Computed values

Q: What does GGA-PBEsol give for orthorhombic MgGeN2 (Pna21) (-1.5% biaxial strain in the (001) plane)?
A: The distance from N to its farthest first-shell neighbor is 2.094 angstrom and the ε$_{zz}$ (z normal to the (001) plane) is 0.958 %.

Q: What does r²SCAN give for HfZrN (#65)?
A: The distance from N to its farthest first-shell neighbor is 2.269 angstrom.

Task: estimate the GGA-PBE result for HfZr$_2$CN$_2$ (#5) (under uniaxial strain of +1.2% in the [010] direction).
Answer: distance from N to its farthest first-shell neighbor 2.374 angstrom and average transverse strain -0.272 %

Q: What does r²SCAN give for YSc5N6 (Pmmm) (-1% biaxial strain in the (001) plane)?
A: The distance from N to its farthest first-shell neighbor is 2.364 angstrom and the ε$_{zz}$ (z normal to the (001) plane) is 0.475 %.